DFT results

C22H27Cl2NPb (space group C2) by r²SCAN+rVV10 => bulk over shear modulus 2.27, longitudinal sound speed 3.35 km/s, transverse sound speed 1.77 km/s, mean sound speed 1.97 km/s, Debye temperature 273 K, minimum lattice thermal conductivity 0.82 W/(m K)
Y4SnBiN (space group #63) by r²SCAN+rVV10 => plasma frequency 2.50 eV, rms Fermi velocity 3.80 ×10⁵ m/s, resistivity times mean free path 31.6 ×10⁻¹⁶ Ω m², lowest plasma frequency 2.19 eV, highest plasma frequency 2.64 eV, resistivity times mean free path along best axis 29.1 ×10⁻¹⁶ Ω m²
Mo2CoB2 (space group #127) by r2SCAN meta-GGA => mean Bader charge (Mo) 0.84 e, mean Bader charge (Co) -0.03 e, mean Bader charge (B) -0.82 e
La2TeO6 (lanthanum orthotellurate) (space group #150) by r²SCAN shifted to the HSE06 gap => refractive index at long wavelengths 1.89, electronic permittivity 3.57, refractive index at 589 nm 1.92, birefringence at long wavelengths 0.009, birefringence at 589 nm 0.008, Abbe number 44